Cu₂O(100) with bridging OH at an areal density of 5.6/nm², standing in for copper's native oxide, reaction O-H* + Ru(EtCp)(NC4H4) → O-Ru(NC4H4)* + EtCpH (Ru(EtCp)(NC4H4) = (ethylcyclopentadienyl)(pyrrolyl)ruthenium), 1.43 nm² cell, gas at 10 Pa / transition-state theory on rev-vdW-DF2//r²SCAN+rVV10 (remark: this method missed its lab check on sticking probabilities; a lower path may exist; with estimated vibrations) / log10 k_fwd (k_fwd in s⁻¹, adsorbed reactant) at 250 °C -6.3
InGaZnO₄ (amorphous, low density, 5.53 g/cm³), O atom (bonded to 2 Ga and 1 Zn at 1.79 to 2.07 Å), defect-free, quenched sample 5 / DFT (r2SCAN) (remark: such values missed their lab check; a learned potential made the glass) / ¹⁷O quadrupole coupling constant (C_Q) 5.28 MHz / quadrupolar asymmetry 0.42
wurtzite Al0.67Sc0.33N with La on 16.7% of the cation sites, (0001) film at 0% biaxial strain, one quasi-random Al24Sc16La8N48 cell, uniform polarization reversal through the layered hexagonal structure / DFT-PBEsol (remark: the same calculation in r2SCAN+rVV10 missed its lab check; real films switch at far lower fields) / forward intrinsic coercive field (maximum-slope estimate from the switching path) 21.9 MV/cm / ideal coercive field from the steepest point of the switching energy profile, backward 21.8 MV/cm
the gas-phase reaction RuO4 + Si(NH2)(OSiH3)3 → RuO3(OSi(OSiH3)3)(NH2), second reactant: a molecular model of an amino group on oxide; surface modeled: silicon oxynitride / r²SCAN-D4//ωB97X-D3(BJ) (ωB97X-V for some structures) (remark: not checked against measurements; one step's saddle wasn't found in DFT) / singlet TS enthalpy at 298 K with respect to the isolated reactants (step 2 of 2) 65.3 kJ/mol
Y- and Ta-codoped o-ZrO₂ (Pca2₁), Y at 6.25% and Ta at 6.25% of the cation sublattice, stress-free, one quasi-random Zr28Y2Ta2O64 cell, uniform polarization reversal with oxygen crossing the cation planes, through Pbcm / DFT (r2SCAN) (remark: the same calculation in r2SCAN+rVV10 missed its lab check; real films switch at far lower fields) / forward intrinsic coercive field (maximum-slope estimate from the switching path) 14.7 MV/cm / ideal coercive field from the steepest point of the switching energy profile, backward 14.8 MV/cm
cubic diamond (carbon), Ruᵢ defect / r²SCAN with HSE06 band edges (remark: a lower state may be missing; not converged with the cell's size; less sure for a partly filled d or f shell; the host's gap may be too narrow) / (0/+) level relative to the valence band maximum 2.45 eV / (0/+) level's depth below the conduction band minimum 2.84 eV / (-/0) level relative to the valence band maximum 3.77 eV / (-/0) level's depth below the conduction band minimum 1.53 eV
beta-silicon nitride, Alᵢ defect, in the lowest form on its migration path / DFT (r2SCAN) (remark: not checked against measurements) / minimum principal component of the elastic dipole tensor, charge state +3, Fermi level at the valence band maximum (positive for expansion) 1.2 eV / intermediate principal double-force moment of the defect (elastic dipole, positive = expansive), charge +3, Fermi level at the top of the valence band 1.2 eV / elastic dipole tensor, max. principal value (q = +3, EF at VBM, > 0 for expansion) 3.7 eV
OSG (SiCOH) with two methyl groups per three Si atoms (modeled as Si₂₇C₁₈O₄₅H₅₄), one Ar atom / r²SCAN on r²SCAN+rVV10 geometries (remark: not checked against measurements; the glass is a bond-switching model) / E_sol (most stable site, vs. free gas, < 0 if bound, median of 5 cells) -0.06 eV
non-crystalline In–Ga–Zn oxide with [In]:[Ga]:[Zn] = 4:2:3, O atom (bonded to 2 In and 1 Ga at 1.83 to 2.17 Å), defect-free, quenched sample 1 / r²SCAN with semicore states (remark: such values missed their lab check; a learned potential made the glass) / ¹⁷O quadrupole coupling constant (C_Q) 4.57 MHz
Ir(EtCp)(COD)/NH₃/H₂ thermal ALD process for Ir on Ir(111), doses: 10 Pa for 2 s then 100 Pa for 10 s then 100 Pa for 10 s, with 5 s purges, cod: 1,5-cyclooctadiene / a mean-field microkinetic model on rev-vdW-DF2 (worse than guessing on published processes) (remark: this model missed its lab check; the model has no sink for the precursor's carbon, so any that stays limits growth; no growth of Ir, with solid C favoured; that may be false, as this functional puts deposition too far uphill) / net growth per cycle (GPC) of Ir at 200 °C 0.00 atoms/nm² / net growth per cycle (GPC) of Ir at 300 °C 0.053 atoms/nm²
wurtzite zinc oxide [P6₃mc, no. 186], N_{O}–N_{O} pair, charge -1, spin 1/2, about Cs symmetry, nucleus: Zn with 1 N at 1.96 Å and 3 O at 1.98 to 2.00 Å, 1.96 Å from the atom with the most spin / hybrid DFT (HSE06) / ⁶⁷Zn quadrupolar coupling constant CQ -9.89 MHz / η_EFG 0.38 / spin-up minus spin-down electron count in the atom's Voronoi cell 0.033 electrons / local s-channel spin population (PAW-sphere projection) 0.005 electrons / PAW-sphere p spin population of the atom 0.014 electrons / Nd↑ − Nd↓ in the atom's PAW sphere 0.015 electrons
Cl on Zr's site in free-standing monolayer ZrNCl (β) / r²SCAN+rVV10 + SOC (remark: the same atoms are lower as another defect; an unsure charge correction; such values missed their lab check) / (+/2+) level relative to the valence band maximum -0.14 eV / (+/2+) level's depth below the conduction band minimum 2.33 eV / CTL (+2/+1) w.r.t. vacuum -7.09 eV
isolated system of one neutral scandium atom and one neutral osmium atom, lowest electronic state found, spin-unrestricted / scalar-relativistic r²SCAN / N↑ − N↓ at 1.3 Å separation 1 / N↑ − N↓ at 1.4 Å separation 1 / N↑ − N↓ at 1.5 Å separation 1 / N↑ − N↓ at 1.6 Å separation 1 / N↑ − N↓ at 1.8 Å separation 1 / N↑ − N↓ at 2 Å separation 1
the gas-phase reaction BBr3(NH3) → BBr3 + NH3 / CCSD(T)//PBE0-D3(BJ) / bond dissociation enthalpy (BDE) at 298 K 111.3 kJ/mol
isolated neutral Zr–Zr diatomic system, lowest electronic state found, relative to the separate atoms / scalar-relativistic PBE0 (remark: not checked against measurements) / interaction energy at a separation of 0.3 Å 9819.8 eV / interaction energy at a separation of 0.4 Å 4665.8 eV / interaction energy at a separation of 0.45 Å 3342.1 eV / interaction energy at a separation of 0.5 Å 2383.9 eV / interaction energy at a separation of 0.6 Å 1311.6 eV / interaction energy at a separation of 0.7 Å 786.5 eV
N on O's site in amorphous In-Zn oxide (In:Zn = 1:1), charge +1, as N bonded to an O, with O bonded to In at 2.20 Å, In at 2.20 Å, and N bonded to Zn at 1.97 Å, In at 2.10 Å, In at 2.25 Å / DFT (r2SCAN) (remark: a learned potential made the glass) / r(O–N) 1.492 Å / harmonic frequency of the defect's highest localized mode with the host clamped 820 cm-1 / Bader partial charge on that oxygen -0.88 e / Bader partial charge on that nitrogen -0.85 e
InGaZnO₄ (R3m) with [Hf_In] = 7.7×10²⁰ cm⁻³ (6.25% of all In sites), crystal with Ga and Zn in separate layers, periodic array of neutral dopants, at the undoped r2SCAN lattice, site symmetry 3m, no spin-orbit coupling / LAK on r²SCAN geometries (remark: the same calculation in HSE06 missed its lab check; another form is close in energy, and other methods may prefer it) / Burstein–Moss shift ΔEBM (undoped host, rigid bands, same electron concentration) 0.979 eV / optical effective mass of the undoped host in the rigid-band approximation at the same electron concentration 0.394 m_0 / unscreened free-carrier plasma energy from rigid filling of the undoped host's conduction bands to the same electron concentration 1.64 eV
non-crystalline In–Ga–Zn oxide with [In]:[Ga]:[Zn] = 1:3:2, nearest metal to an H on metal at an O vacancy holding two H (charge +2) / LAK on r²SCAN geometries (remark: such values missed their lab check; a learned potential made the glass; some sites include a lasting rearrangement of the glass) / absolute ⁷¹Ga C_Q (mean of 6 sites where that metal is Ga) 13.2 MHz / minimum magnitude of C_Q(⁷¹Ga) over 6 such Ga sites 7.3 MHz / maximum absolute ⁷¹Ga quadrupolar coupling constant C_Q among 6 sites where that atom is Ga 19.4 MHz / 1σ spread of the ⁷¹Ga NQCC (C_Q, absolute value) across 6 Ga-occupied sites 4.3 MHz
gas-phase ion-pair formation e⁻ + SiCl(NMe2)2 → SiCl(NMe2)⁺ + NMe2⁻ + e⁻ / r²SCAN-D4//ωB97X-D3(BJ) (remark: not checked against measurements) / 0 K thermochemical threshold energy 9.88 eV
substrate-free ultrathin HfO₂ film (polar orthorhombic Pmn21 parent phase, (011) orientation, 5 cation layers), indexed on a 3.4 × 5.1 × 3.8 Å cell, with 1 × (F⁻ added on the positive face and O replaced by F on the negative face) per 43 Å² cell / r²SCAN on r²SCAN+rVV10 geometries (remark: not checked against measurements) / E_rel of the parent crystal (reference: bulk monoclinic P21/c) 125.0 meV per cation
anatase titanium dioxide, Ca_{Ti} defect / DFT (r2SCAN) / Bader charge on Ca for defect charge state q = +2 1.57 e / Bader charge on Ca for defect charge state q = -2 1.55 e
reaction Ti(N(CH3)2)2* → Ti(N(CH3)2)* + N(CH3)2* on Si-terminated C54-TiSi2(111) / r²SCAN+rVV10//rev-vdW-DF2 (remark: this method puts whole depositions too far uphill) / ΔE of reaction with adsorbates at infinite separation -0.11 eV
pristine GaN(101̄0), ordered monolayer of the thiol C8H18S (R-SH → RS* + H*, R = octyl, H* on a surface anion) / rev-vdW-DF2 (remark: this kind of calculation missed its lab check) / surface coverage that minimizes the energy per molecule (out of 2.43, 3.04 and 4.06) 3.04 molecules/nm²
rutile tin dioxide, N_{O} defect, charge 0, spin 1/2, about C2v symmetry, nucleus: O with 3 Sn at 2.06 to 2.07 Å, 2.93 Å from the atom with the most spin, mean of 4 alike, the higher in isotropic coupling's size of 2 such / hybrid DFT (HSE06) / Fermi contact hyperfine coupling a_iso of ¹⁷O -2.64 MHz / ¹⁷O anisotropic HFCC A_aniso (A∥ = A_iso + 2A_aniso) -2.41 MHz / ¹⁷O CQ 6.50 MHz / η_EFG 0.08 / spin-up minus spin-down electron count in the atom's Voronoi cell 0.012 electrons / PAW-sphere p spin population of the atom 0.010 electrons